First-principles data

- high tridymite (silicon dioxide): PBE+D3(BJ) (remark: doubtful: it includes the strain energy of another functional's geometry) enthalpy of formation -2.83 eV/atom; vs expt.: SiO2 (c II, P3121): formation enthalpy -910.7 kJ/mol (298.15 K, crystalline form stable below 848 K)
- Sc2In2Te3 in R-3m: PET-MAD-S 1.6 (machine-learned potential) (remark: doubtful: it includes the strain energy of another functional's geometry) enthalpy of formation -0.50 eV/atom
- Li2Cu2TiS4 in I-42m: r²SCAN (remark: doubtful: it includes the strain energy of another functional's geometry) enthalpy of formation -1.07 eV/atom
- SnO (stannous oxide) in Fm-3m: LDA enthalpy of formation -1.08 eV/atom; vs expt.: SnO (P4/nmm): formation enthalpy -280.7 kJ/mol (298 K)
- PtPdSi2 in P4/mmm: LDA (remark: doubtful: it includes the strain energy of another functional's geometry) enthalpy of formation -0.29 eV/atom
- ScVCu2 in P4/mmm: PBEsol enthalpy of formation 0.07 eV/atom
- TaMo2ReS8 in P2/m: PET-OMat-S (machine-learned potential) (remark: doubtful: it includes the strain energy of another functional's geometry) enthalpy of formation -0.60 eV/atom
- Zr6Al2CO in C2/m: SevenNet-0 (machine-learned potential) enthalpy of formation -0.90 eV/atom
- PbGeO4 in Cmmm: r²SCAN (remark: doubtful: it includes the strain energy of another functional's geometry) enthalpy of formation -1.32 eV/atom
- Ba2LaTaO6 in Pmm2: LDA (remark: doubtful: it includes the strain energy of another functional's geometry) enthalpy of formation -3.26 eV/atom
- SnMoSe2Te2 in P-6m2: SCAN (remark: doubtful: it includes the strain energy of another functional's geometry) enthalpy of formation -0.20 eV/atom
- Al3As2Sb in P2/m: r²SCAN+D3(BJ) (remark: doubtful: it includes the strain energy of another functional's geometry) enthalpy of formation -0.12 eV/atom
- TaAsO in P21/c: TPSS (remark: doubtful: it includes the strain energy of another functional's geometry) enthalpy of formation -1.23 eV/atom
- ScTaO4 (scandium orthotantalate) in I41md: r²SCAN (remark: doubtful: it includes the strain energy of another functional's geometry) enthalpy of formation -3.48 eV/atom
- WNbCN in P-6m2: PET-OMAD-S (machine-learned potential) enthalpy of formation -0.43 eV/atom
- Na2Li2OSe in R-3m: MACE-MPA-0 (machine-learned potential) enthalpy of formation -1.10 eV/atom